At the rev-vdW-DF2 level, a bilayer of H-MoSeTe (Se-Mo-Te from the bottom) on H-MoSeTe (Te-Mo-Se from the bottom) in AbA CbC stacking (sites lettered from the bottom, anions in capitals) (remark: not checked against measurements; sensitive to the choice of valence shells) shows an energy relative to AbA BaB stacking of 8.45 meV per unit cell and an interlayer spacing between the facing atomic planes of 3.086 Å.